First-principles data

According to r²SCAN+SOC, Zn replacing vanadium in C15 TaV$_{2}$ (site fraction 1/16) has an energy of substitution of 0.0 eV.
At the r²SCAN+SOC level, Au2Cu2Sn3Bi (P3m1) (remark: doubtful: it includes the strain energy of another functional's geometry) shows a heat of formation of 0.0 eV/atom.
According to TM, As replacing P in LaIrCoP$_{2}$ (I$\bar{4}$m2, #119) (with 25% arsenic) has a mean density of states in a window of roughly ±0.4 eV centred on E$_{F}$ of 0.652 states/eV per atom.
According to r²SCAN, a (001) film of TaNb11 (about 15 Å thick, with Ti for the outermost Nb) has a mean density of states in a window of roughly ±0.2 eV centred on E$_{F}$ of 1.276 states/eV per atom.
According to GGA-PBEsol, a Ti$_{2}$Ge(101) slab (I4/mcm, #140) (3.9 Å slab) has a mean density of states in a window of roughly ±0.2 eV centred on E$_{F}$ of 1.515 states/eV per atom.
According to r²SCAN, an YScInN$_{3}$(010) slab (Pmmn, #59) (9.4 Å slab) has a specific surface energy of 1.0 J m⁻².
At the HSE06 level, Au replacing In (site 2 of 2) in gamma-InSe (site fraction 1/14) shows a theoretical energy of the lowest unoccupied state relative to the highest occupied state of 0.493 eV.
At the PET-OMat-S (machine-learned potential) level, a neutral Mg-site vacancy in C15b MgLaNi$_{4}$ (vs. pure elements, 24 atoms/cell) shows a formation energy of 0.7 eV.
According to GGA-PBEsol, Se replacing P (7-fold site) in Sc$_{2}$Ru$_{12}$P$_{7}$ (P$\bar{6}$, #174) (site fraction 1/14) has a mean density of states in a window of roughly ±0.4 eV centred on E$_{F}$ of 0.491 states/eV per atom.
At the r²SCAN level, Hg replacing In (site 2 of 3) in Cu$_{4}$In$_{3}$Sn (Pmm2, #25) (site fraction 1/12) shows a lattice constant a of 3.486 Å, a cell length b of 4.140 Å, a c of 9.741 Å, a mean distance between the dopant and its 7 nearest neighbours of 2.796 Å and a per-atom volume change ΔV/V$_{0}$ of -0.221 %.
At the GGA-PBEsol level, a Mn$_{2}$FeCo(11$\bar{2}$0) slab (R3m, #160) (6.1 Å slab) (remark: doubtful) shows a maximum local spin moment of 2.873 Bohr magnetons.
According to GGA-PBEsol, TiVMo$_{2}$N$_{4}$ (P3m1, #156) (remark: without LO-TO splitting) has a highest optical phonon frequency at Γ of 637 cm^-1.